With r2SCAN ΔSCF on r2SCAN+rVV10 geometries, we obtain for a C atom (bonded to H and 2 C, and to Ni of the surface) of intact adsorbed hexafluoroacetylacetone (enol) on bare NiAl(110) (coverage 1.08 per nm²) (remark: its lab check passed, but had no case like this) a core-level C 1s binding energy (from the Fermi level, calibrated to one measured line) of 284.56 eV.
With ωB97X-D3(BJ), we obtain for gaseous In(O)H (name: hydridooxoindium) a In-O distance of 1.814 Å, a In-H distance of 1.656 Å and a H-In-O angle of 180 degrees.
With B2GP-PLYP-D3(BJ)//ωB97X-D3(BJ), we obtain for dissociative electron capture by gaseous GaF3(CO) to form atomic fluorine and GaF2(CO)⁻ (a loose cluster of fragments) (remark: not checked against measurements) a thermochemical threshold energy at 0 K of 2.68 eV.
With HISS, we obtain for V_O defect in the interface region of a-Al2O3 on a-InGa3Zn2O8 (6.7 Å into the amorphous InGa3Zn2O8 from interface 2, total charge +1, reaction: H in the O vacancy → the vacancy + H on a nearby anion) (remark: one path at one site in one model; more than one step, with one saddle converged; not checked against measurements) a forward barrier of 1.66 eV.
Calculations on an O atom (bonded to 2 In, 1 Ga and 1 Zn; 2.81 Å from the defect) at interstitial H (charge -1; as H on metal; nearest metals Ga at 1.6 Å, Zn at 1.9 Å, Zn at 2.3 Å, In at 3.0 Å and Zn at 3.2 Å) in a-InGaZnO (In:Ga:Zn = 1:1:2) with LAK on r2SCAN geometries (remark: such values missed their lab check; a learned potential made the glass; usually not the lowest form at this charge; includes a lasting rearrangement of the glass) yield a quadrupole coupling C_Q of ¹⁷O of -2.05 MHz.
Calculations on a vacancy on the O sublattice of bixbyite In2O3 in Ia-3 (electrically neutral, 1x10^20 defects/cc) with PBEsol (partly with r2SCAN force constants) + T-matrix and Boltzmann transport (remark: the same calculation in r2SCAN missed its lab check; a lower structure may have been missed; this charge state may not be the stable one) yield a lattice thermal conductivity at 200 K of 13.0 W/(m K), a lattice thermal conductivity at 400 K of 7.00 W/(m K) and a lattice thermal conductivity at 600 K of 5.04 W/(m K).
Calculations on charge-compensated Ga-doped tetragonal ZrO2 (P42/nmc) with Ga on 6.25% of cation sites and vacancies on 1.56% of O sites (polar-phase (001) in-plane lattice, ε∥ = -3%, this phase in its lowest-energy epitaxial orientation, single quasirandom Zr30Ga2O63 supercell) with PBEsol (remark: the same calculation in r2SCAN+rVV10 missed its lab check) yield a mean static permittivity (at fixed strain) of 38.3, a static permittivity normal to the film (at fixed strain, with its fourfold axis along the film's normal) of 19.6, a lowest principal static permittivity (at fixed strain) of 19.6, a middle principal static permittivity (at fixed strain) of 42.5 and a highest principal static permittivity (at fixed strain) of 52.7.
Calculations on a surface Ir atom (bonded to H and 9 Ir, and to Al of the adsorbate; 0.1 Å above the adsorbate-free surface's top heavy atom) beside reacted AlHMe2 (split into CH3Al (on Ir), H (on Ir) and CH3 (on Ir)) on bare Ir(111) (coverage 0.98 per nm²) with PBEsol ΔSCF on r2SCAN+rVV10 geometries (remark: its lab check passed, but had no case like this; other products may be lower) yield a core-level Ir 4f7/2 binding energy (from the Fermi level, calibrated to one measured line) of 60.65 eV and a core-level Ir 4f7/2 binding-energy shift (relative to the substrate's own line) of -0.15 eV.
Calculations on the wet-etch step in which aqueous F⁻ breaks the Ge-Si bond of the SiGe cluster model Ge(GeH3)(SiH3)(OH)-SiH3 (adduct-free direct pathway, 1 M etchant, 3 added explicit waters) with r2SCAN-D4/SMD//B3LYP-D4 (remark: this method missed its lab check; no saddle was found, so a constrained structure stands in for it) yield a Gibbs energy of the first transition state relative to the separated reactants (Ge-F forms and Ge-Si breaks, 25 °C) of 140.9 kJ/mol.
Calculations on the reaction Mo(CO)6 → Mo(CO)5* + CO at a full inhibitor layer of benzenethiol (bound by PhSH + NH2* → C6H5S* + NH3; 3.4 per nm²), less one molecule per cell, on a-Si3N4 surface bearing 4.3 NH2 groups and 4.3 NH groups per nm² (supercell area 1.16 nm², p_gas = 10 Pa) with transition-state theory on ωB97M-V//r2SCAN+rVV10 (remark: not checked against measurements; an unconfirmed saddle; its edge-sharing tetrahedra may be unusually reactive; one patch of a glass that a learned potential made; the slab has a lower form; with estimated vibrations) yield a Arrhenius activation energy of the reaction from the adsorbed state (250 °C) of 1.45 eV, a log10 of the rate constant of the reaction from the adsorbed state in s⁻¹ (250 °C) of -2.1, a log10 of the reverse rate constant in s⁻¹ (250 °C) of 2.8 and a log10 of the reaction probability per collision (250 °C) of -14.6.
With rev-vdW-DF2 on r2SCAN+rVV10 geometries, we obtain for one Xe atom in Si4O5N2 in non-crystalline form (passing through a ring of 9 Si, 2 N and 7 O at one periodic cell's bottleneck, centred 1.84 Å from the nearest atom of the undisturbed structure, closest contact 2.61 Å between Xe of the gas and O of the glass) (remark: not checked against measurements; a learned potential made the glass) a barrier to permeation (highest point of the easiest path through the glass, relative to the free gas) of 4.85 eV and a barrier to diffusion (highest point of the easiest path through the glass, relative to the lowest site) of 4.47 eV.
Calculations on the recoil ejection of Al from the surface of bare Al(111) slab (kick 25° from the outward normal at a random open azimuth to the Al atom, which has 9 Al-Al bonds to the surface and is outermost, 0.83 nm² cell at 0 K, one trajectory after a recoil of 5.38 eV) with r2SCAN molecular dynamics yield a force pulling the Al back (at 10.12 fs) of 0.68 eV/Å, a force pulling the Al back (at 19.36 fs) of 0.56 eV/Å, a force pulling the Al back (at 29.1 fs) of 0.70 eV/Å, a force pulling the Al back (at 39.37 fs) of 0.96 eV/Å, a force pulling the Al back (at 50.34 fs) of 1.14 eV/Å and a force pulling the Al back (at 62.27 fs) of 1.17 eV/Å.